Calculated properties

Formula & Symmetry & System & Functional & Remark & Substitution energy E_sub [eV] \\
\hline
Hf₂TiCN₂ & P3m1 & substitutional silicon on the carbon site (Si_C), 1 out of 4 & optB88-vdW & doubtful: it includes the strain energy of another functional's geometry & 3.9 \\
Pb₂TeS & R3̄m & substitutional boron on the sulfur site (B_S), 1 out of 7 & PBEsol & - & 4.9 \\
Cd4HgS5 & Cm & Cl substituting for S (site 3 of 5), 1 in 15 & LDA & doubtful: it includes the strain energy of another functional's geometry & 0.2 \\
2H-MoS₂ & - & substitutional iron on the molybdenum site (Fe_Mo), 1 out of 8 & PBE & doubtful: it includes the strain energy of another functional's geometry & 2.8 \\
rocksalt PbSe & Fm3̄m & substitutional arsenic on the selenium site (As_Se), 1 out of 16 & PBEsol & - & 1.6 \\
Ta₃CN₂ & Cm & substitutional titanium on the tantalum site (Ti_Ta) (6-fold site), 1 out of 18 & PET-OMat-S (machine-learned potential) & - & -0.4 \\
rhombohedral graphite (C) & R3̄m & substitutional oxygen atom (O_C), 1 out of 32 & MACE-MPA-0 (machine-learned potential) & doubtful: it includes the strain energy of another functional's geometry & 2.7 \\
CuAu-type NiPt & - & substitutional palladium on the platinum site (Pd_Pt), 1 out of 16 & PBEsol & - & 0.2 \\
Ta2Se & P4/nmm & Hf substituting for Ta (8-fold site), 1 in 16 & r²SCAN+D3(BJ) & - & -1.2 \\
SnSi₇ & Amm2 & substitutional aluminum on the tin site (Al_Sn), 1 out of 4 & LDA & - & 0.3 \\
RuCuAl2 & P4/mmm & Si substituting for Al, 1 in 16 & PET-MAD-S 1.6 (machine-learned potential) & - & 0.4 \\
NbMoCN & P3m1 & Sb substituting for Nb, 1 in 9 & PBEsol & doubtful: it includes the strain energy of another functional's geometry & 5.1 \\